When Co(CO)3(NO) adsorbed on a full inhibitor layer of (dimethylamino)trimethylsilane (bound by SiMe3(NMe2) + H* → SiC3H9* + C2H7N; 2.8 per nm²) on amorphous SiO$_{2}$ with 4.1×10¹⁴ OH/cm² (1.45 nm² cell, gas at 10 Pa) is calculated with transition-state theory on rev-vdW-DF2//r2SCAN+rVV10 (remark: not checked against measurements; one patch of a glass that a learned potential made; the slab has a lower form; with estimated vibrations), the log₁₀ of the equilibrium fractional surface coverage of the undissociated molecule at 250 °C, reactions excluded is -10.1.
We ran rev-vdW-DF2//r2SCAN+rVV10 on the reaction F* + Hf(NEtMe)4 → NEtMe* + HfF(NEtMe)3 (Hf(NEtMe)4 = tetrakis(ethylmethylamido)hafnium) on amorphous Si$_{3}$N$_{4}$ with 4.3 × 10¹⁴ F/cm² and 4.3 × 10¹⁴ NH/cm² (1.16 nm² cell) (remark: r2SCAN+rVV10 missed its lab check on barriers; crowded by its periodic images; its edge-sharing tetrahedra may be unusually reactive; one patch of a glass that a learned potential made; the slab has a lower form) and found that its ΔE‡ (from the adsorbed state) is 0.95 eV and its transition-state energy referenced to the reactants at infinite separation is -0.15 eV.
When diethylzinc adsorbed on a full inhibitor layer of butanethiol (bound by BuSH → C4H9S* + ½ H2; 5.9 per nm²) on bare Mo(110) (1.54 nm² cell, gas at 10 Pa) is calculated with transition-state theory on rev-vdW-DF2//r2SCAN+rVV10 (remark: not checked against measurements; with estimated vibrations), the log₁₀ of the equilibrium fractional surface coverage of the undissociated molecule at 250 °C, reactions excluded is -10.4.
We ran transition-state theory on rev-vdW-DF2//r2SCAN+rVV10 on the reaction MoCl5 → MoCl4* + Cl* at a full inhibitor layer of (dimethylamino)trimethylsilane (bound by SiMe3(NMe2) → SiC5H14N* + H*; 2.7 per nm²), less one molecule per cell, on bare CoSi2(111), ending in a Si-Co-Si trilayer (1.10 nm² cell, gas at 10 Pa) (remark: not checked against measurements; from a constrained structure, not a true saddle; the adsorbed precursor is ionized, so this holds only at about one per cell; the product can fall back, so it assumes a further step that takes 1 s; with estimated vibrations) and found that its log10 of the net rate per site in s⁻¹ at 250 °C, ignoring competing reactions is 4.1, its log10 of the net rate per site in s⁻¹ at 400 °C, ignoring competing reactions is 1.6 and its log10 of the net rate per site in s⁻¹ at 550 °C, ignoring competing reactions is -1.3.
We ran transition-state theory on optB88-vdW//r2SCAN+rVV10 on the reaction O-H* + GaCl3 → O-GaCl2* + HCl on amorphous HfO$_{2}$ with 6.7×10¹⁴ OH/cm² (1.19 nm² cell, gas at 10 Pa) (remark: r2SCAN+rVV10 missed its lab check on sticking probabilities; a lower path may exist; an upper limit; includes a surface proton's move; one patch of a glass that a learned potential made; the products lie above the transition state; the saddle covers only an earlier part of the step; with estimated vibrations) and found that its Arrhenius activation energy referenced to the adsorbed state at 250 °C is 1.12 eV and its log10 of the rate constant from the adsorbed state in s⁻¹ at 250 °C is 1.5.
When the reaction Mo(cht)(CO)3 → Mo(cht)(CO)2* + CO* (Mo(cht)(CO)3 = tricarbonyl(cycloheptatriene)molybdenum) at a full inhibitor layer of pyridine (bound by pyridine → C5H4N* + ½ H2; 4.7 per nm²) on clean (110) surface of tungsten (1.48 nm² cell, gas at 10 Pa) is calculated with transition-state theory on optB88-vdW//r2SCAN+rVV10 (remark: not checked against measurements; a higher saddle may lie on the way; the inhibitors move aside, over an unknown barrier; with estimated vibrations), the log10 of the net rate per site in s⁻¹ at 150 °C, ignoring competing reactions is -31.8, the log10 of the net rate per site in s⁻¹ at 250 °C, ignoring competing reactions is -26.5 and the log10 of the net rate per site in s⁻¹ at 350 °C, ignoring competing reactions is -23.0.
We ran transition-state theory on rev-vdW-DF2//r2SCAN+rVV10 on the reaction O-H* + MoCl5 → O-MoCl4* + HCl at a full inhibitor layer of ethanol (bound by EtOH + OH* → C2H5O* + H2O; 4.5 per nm²), less one molecule per cell, on hydroxylated m-ZrO$_{2}$($\bar{1}$11) with 4.5 bridging OH/nm² (1.33 nm² cell, gas at 10 Pa) (remark: not checked against measurements; with estimated vibrations) and found that its Arrhenius activation energy referenced to the adsorbed state at 400 °C is 0.20 eV, its log10 of the rate constant from the adsorbed state in s⁻¹ at 400 °C is 12.1, its log10 of the backward rate constant (s⁻¹) at 400 °C is 8.3 and its log10 of the reactive sticking coefficient at 400 °C is 0.0.
When MoCl5 adsorbed on a full inhibitor layer of aniline (bound by aniline + OH* → C6H6N* + H2O; 4.9 per nm²), less one molecule per cell, on hydroxylated w-ZnO(0001) with 5.6 bridging OH nm⁻² (1.44 nm² cell) is calculated with HSE06-D3(BJ)//r2SCAN+rVV10 (remark: not checked against measurements; its electronic state is in doubt; the adsorbed precursor is ionized, so this holds only at about one per cell; the polar slab has an unscreened field), the molecular adsorption energy, E(surface + molecule) − E(surface) − E(molecule) is -1.02 eV.
We ran optB88-vdW//r2SCAN+rVV10 on the reaction [C4H10Si]* + Ru(tmm)(CO)3 → [C4H10Si]Ru(tmm)(CO)2* + CO (Ru(tmm)(CO)3 = tricarbonyl(trimethylenemethane)ruthenium) at a full inhibitor layer of butylsilane (bound by SiH3(nBu) → SiC4H10* + H2; 6.3 per nm²), less one molecule per cell, on bare Ru(0001) (1.57 nm² cell) (remark: not checked against measurements; a structure isn't fully relaxed; from a constrained structure, not a true saddle; the reference layer relaxed to a lower form) and found that its transition-state energy referenced to the reactants at infinite separation is 6.28 eV and its ΔE‡ (from the adsorbed state) is 6.85 eV.
When the reaction C2H5O* → C2H4O + H* at a full inhibitor layer of ethanol (bound by EtOH + OH* → C2H5O* + H2O; 5.7 per nm²) on OH-terminated wz-CoO(0001), 5.7 bridge-bonded OH per nm², a model for cobalt's native oxide (1.40 nm² cell) is calculated with r2SCAN+rVV10 (remark: an unconfirmed saddle; the saddle may be that of another motion), the net Bader charge of the reacting C atom at the TS is 0.96 e and the net Bader charge of the reacting H atom at the TS is -0.46 e.
We ran HSE06-D3(BJ)//r2SCAN+rVV10 on the reaction SnCl4 → SnCl3* + Cl* (opening one of the surface's Si-Si bonds) on Cl-terminated Si(100)-(2×1), one Cl per surface dimer atom (1.18 nm² cell) (remark: not checked against measurements) and found that its energy of the adsorbed products relative to the separated reactants is 0.99 eV.
When the reaction C4H9S* → C4H9* + S* at a full inhibitor layer of butanethiol (bound by BuSH → C4H9S* + ½ H2; 7.0 per nm²) on clean (111) surface of rhodium (0.99 nm² cell) is calculated with transition-state theory on rev-vdW-DF2//r2SCAN+rVV10 (remark: r2SCAN+rVV10 missed its lab check on layers' densities and losses; a lower path may exist; its electronic state is in doubt; r2SCAN+rVV10's magnetism here may be an artefact; the loss may only thin the layer; the product can fall back, so it assumes a further step that takes 1 s; the products may lie far above their lowest places; with estimated vibrations), the log10 of the net rate per site in s⁻¹ at 150 °C, ignoring competing reactions is -15.3, the log10 of the net rate per site in s⁻¹ at 250 °C, ignoring competing reactions is -12.5, the log10 of the net rate per site in s⁻¹ at 350 °C, ignoring competing reactions is -10.6 and the log10 of the net rate per site in s⁻¹ at 450 °C, ignoring competing reactions is -9.2.
When tricarbonyl(trimethylenemethane)ruthenium adsorbed on a full inhibitor layer of 1,3-diisopropylimidazol-2-ylidene (bound by IiPr → C9H15N2* + ½ H2; 1.7 per nm²) on TiN(100) (clean surface) (1.78 nm² cell) is calculated with transition-state theory on rev-vdW-DF2//r2SCAN+rVV10 (remark: not checked against measurements; its electronic state is in doubt; with estimated vibrations), the Arrhenius E$_{des}$ for intact molecular desorption at 250 °C is 0.68 eV, the base-10 logarithm of the rate constant for desorption of the intact molecule in s⁻¹ at 150 °C is 11.2 and the base-10 logarithm of the rate constant for desorption of the intact molecule in s⁻¹ at 250 °C is 12.8.
When the reaction [C2H3O2]* + HfCl4 → Cl* + [C2H3O2]HfCl3* at a full inhibitor layer of acetic acid (bound by AcOH → C2H3O2* + ½ H2; 5.2 per nm²) on bare cubic TaN(100), distorted (1.54 nm² cell, gas at 10 Pa) is calculated with transition-state theory on r2SCAN+rVV10 (remark: not checked against measurements; its electronic state is in doubt; the ideal slab's distortion is peculiar to this cell; with estimated vibrations), the Arrhenius activation energy referenced to the adsorbed state at 250 °C is 0.87 eV, the log10 of the forward prefactor in s⁻¹ at 250 °C, with the adsorbed state as the initial state is 11.6, the log10 of the rate constant from the adsorbed state in s⁻¹ at 250 °C is 3.2 and the base-10 logarithm of the per-site forward rate in s⁻¹ at 250 °C, assuming no reverse reaction is -6.8.
When the reaction ZnEt2 → ZnEt* + Et* (ZnEt2 = diethylzinc) on amorphous Al$_{2}$O$_{3}$ with 7.2×10¹⁴ OH/cm² (1.11 nm² cell) is calculated with optB88-vdW//r2SCAN+rVV10 (remark: not checked against measurements; one patch of a glass that a learned potential made; other bonds change too; the slab has a lower form), the energy of the adsorbed products relative to the separated reactants is -0.15 eV.
When the reaction [C4H9S]* + Co(CO)3(NO) → [C4H9S]Co(CO)2(NO)* + CO at a full inhibitor layer of butanethiol (bound by BuSH → C4H9S* + ½ H2; 6.1 per nm²), less one molecule per cell, on clean (111) surface of copper (1.48 nm² cell) is calculated with r2SCAN+rVV10 (remark: not checked against measurements; the top may be a constrained point on the way into the layer), the transition-state energy referenced to the reactants at infinite separation is 0.57 eV and the ΔE‡ (from the adsorbed state) is 1.06 eV.
We ran transition-state theory on rev-vdW-DF2//r2SCAN+rVV10 on the reaction C2H5O* → C2H5* + O* at a full inhibitor layer of ethanol (bound by EtOH → C2H5O* + H*; 5.1 per nm²) on bare TiSi$_{2}$ (C54) (001) (1.57 nm² cell) (remark: r2SCAN+rVV10 missed its lab check on layers' densities and losses; a lower path may exist; other bonds change too; the slab has a lower form; with estimated vibrations) and found that its log10(k$_{f}$/s⁻¹) at 250 °C is -1.7.
When the reaction Ru(CO)3(dmbd·H)* + H2 → Ru(CO)2(dmbd·H)(H2)* + CO on amorphous WO3 with 4.1 OH per nm² (a model of tungsten's native oxide), carrying the product of O-H* + Ru(dmbd)(CO)3 → O-Ru(CO)3(dmbd·H)* (1.46 nm² cell) is calculated with r2SCAN+rVV10 (remark: not checked against measurements; one patch of a glass that a learned potential made; the ligand could probably leave far faster unaided; the saddle may be that of another motion), the ΔE‡ (from the adsorbed state) is 1.43 eV and the transition-state energy referenced to the reactants at infinite separation is 1.33 eV.
We ran optB88-vdW//r2SCAN+rVV10 on the reaction Ru(chd)(CO)3 → Ru(chd)(CO)2* + CO (Ru(chd)(CO)3 = tricarbonyl(1,3-cyclohexadiene)ruthenium) on native-oxide model for ruthenium consisting of a disordered RuO$_{2}$ layer on Ru(0001) with 3.8 OH per square nanometre (1.57 nm² cell) (remark: not checked against measurements; its electronic state is in doubt; one patch of a glass that a learned potential made; other bonds change too) and found that its energy of the adsorbed products relative to the separated reactants is -0.31 eV, its overall reaction energy, separated reactants to separated products is -0.15 eV and its ΔE$_{des}$ (gaseous product) is 0.16 eV.
We ran transition-state theory on rev-vdW-DF2//r2SCAN+rVV10 on the reaction O-H* + MoO2Cl2 → O-MoOCl2(OH)* on Si0.5Ge0.5(100), with OH on each dimer's Si and H on its Ge, on alternate sides of the row (1.22 nm² cell, gas at 10 Pa) (remark: this method missed its lab check on sticking probabilities; a lower, reacted state exists; one random arrangement of the alloy; the product can fall back, so it assumes a further step that takes 1 s; with estimated vibrations) and found that its log10 of the net rate per site in s⁻¹ at 150 °C, ignoring competing reactions is -3.5, its log10 of the net rate per site in s⁻¹ at 250 °C, ignoring competing reactions is -5.6, its log10 of the net rate per site in s⁻¹ at 350 °C, ignoring competing reactions is -6.9 and its log10 of the net rate per site in s⁻¹ at 450 °C, ignoring competing reactions is -7.9.
When the reaction O-H* + TiCl4 → O-TiCl3* + HCl at a full inhibitor layer of acetylacetone (enol) (bound by Hacac + OH* → C5H7O2* + H2O; 2.0 per nm²) on amorphous TiO2 with 4.1 OH per nm² (1.46 nm² cell, gas at 10 Pa) is calculated with transition-state theory on optB88-vdW//r2SCAN+rVV10 (remark: not checked against measurements; from a constrained structure, not a true saddle; one patch of a glass that a learned potential made; the products lie above the transition state; with estimated vibrations), the log10 of the net rate per site in s⁻¹ at 150 °C, ignoring competing reactions is 4.3, the log10 of the net rate per site in s⁻¹ at 250 °C, ignoring competing reactions is 4.2 and the log10 of the net rate per site in s⁻¹ at 350 °C, ignoring competing reactions is 4.2.
We ran transition-state theory on rev-vdW-DF2//r2SCAN+rVV10 on the reaction CCTBA → Co2(CO)5(C6H10)* + CO* (CCTBA = dicobalt hexacarbonyl tert-butylacetylene) on clean (0001) surface of cobalt (1.47 nm² cell, gas at 10 Pa) (remark: this method missed its lab check on sticking probabilities; from a constrained structure, not a true saddle; the product can fall back, so it assumes a further step that takes 1 s; with estimated vibrations) and found that its log10 of the net rate per site in s⁻¹ at 150 °C, ignoring competing reactions is -1.5, its log10 of the net rate per site in s⁻¹ at 250 °C, ignoring competing reactions is -1.0, its log10 of the net rate per site in s⁻¹ at 350 °C, ignoring competing reactions is -0.6 and its log10 of the net rate per site in s⁻¹ at 450 °C, ignoring competing reactions is -0.3.
When the reaction O-H* + MoCl5 → O-MoCl4* + HCl on GaN(0001), with OH on three in four of the top Ga atoms and H2O on the rest (1.05 nm² cell) is calculated with HSE06-D3(BJ)//r2SCAN+rVV10 (remark: not checked against measurements; other bonds change too; the polar slab has an unscreened field; the slab has a lower form), the energy of the adsorbed products relative to the separated reactants is -1.44 eV, the overall reaction energy, separated reactants to separated products is -1.14 eV and the ΔE$_{des}$ (gaseous product) is 0.30 eV.
When the reaction Ru(PhEt)* + H2 → Ru(H2)* + PhEt on amorphous MoO3 with 4.1 OH per nm² (a model of molybdenum's native oxide), carrying the product of Ru(PhEt)(Et-chd) → Ru(PhEt)* + Et-chd (1.46 nm² cell) is calculated with optB88-vdW//r2SCAN+rVV10 (remark: not checked against measurements; a lower path may exist; a structure isn't fully relaxed; from a constrained structure, not a true saddle; includes a rearrangement of the surface; its electronic state is in doubt; one patch of a glass that a learned potential made; the precursor's own reaction is doubtful), the ΔE‡ (from the adsorbed state) is 0.64 eV.